Formula & Space group & Method & Remark & Result \\
\hline
LiFeS$_2$ & I$\bar{4}$2d & DFT-PBE & - & V/N 19.6 Å3/atom \\
magnesium manganite & I4$_1$/amd & r²SCAN+U+rVV10 & - & density ρ 4.34 g cm⁻³; energy above the lowest-energy combination of other phases -4 meV per atom \\
manganese pyroantimonate & Fd$\bar{3}$m & r²SCAN+U & - & maximum spin polarization of the current over all directions 0.0 %; largest altermagnetic splitting between spin-up and spin-down bands 0.00 eV; average altermagnetic (AM) splitting of opposite-spin bands 0.000 eV; energy by which the lowest altermagnetic ordering is favored over its best non-AM competitor -0.7 meV per magnetic atom \\
KAuHfTe$_3$ & Cmcm & DFT (r2SCAN) & - & density ρ 7.25 g cm⁻³; energy above the lowest-energy combination of other phases 39 meV per atom; cohesive energy 3.75 eV/atom; density of states at the Fermi level 0.07 per eV per atom \\
Cd$_2$AuScTe$_4$ & R$\bar{3}$m & hybrid DFT (HSE06) & - & calculated direct gap E$_g$^dir 1.85 eV \\
K$_2$LiFe$_3$Se$_4$ & Cm & DFT (r2SCAN) & - & calculated direct gap E$_g$^dir 0.23 eV \\
LaB2C2 & I4/mcm & DFT-PBE & - & magnetization M 0.00 μB/atom \\
RbFe2F6 & Pnma & hybrid DFT (HSE06) & from a coarse k-mesh & mean altermagnetic spin-splitting energy calculated with the HSE06 hybrid functional 0.001 eV \\
potassium tetrachlorochromate(II) & I4/mmm & DFT (r2SCAN) & - & magnetization M 0.57 μB/atom \\
Na$_4$NiO$_4$ & P4$_2$/nmc & DFT (r2SCAN) & - & V/N 15.3 Å3/atom \\
NbAg & P4/nmm & DFT (r2SCAN) & - & V/N 17.9 Å3/atom \\
Cs$_2$In$_3$Br$_9$ & P$\bar{3}$m1 & r²SCAN+rVV10 & - & ΔE$_f$ -1.29 eV/atom \\
RuRh$_3$ZnAl$_3$ & R$\bar{3}$m & DFT (r2SCAN) & - & bulk modulus K 213 GPa \\
RbCoO$_2$ & Pbca & r²SCAN+U & - & V/N 16.3 Å3/atom \\
LuMn$_4$Si$_2$H$_2$ & P4$_2$/mnm & DFT (r2SCAN) & - & V/N 11.6 Å3/atom \\
LiMgC$_2$N & P6$_3$mc & r²SCAN+rVV10 & - & magnetization M 0.00 μB/atom \\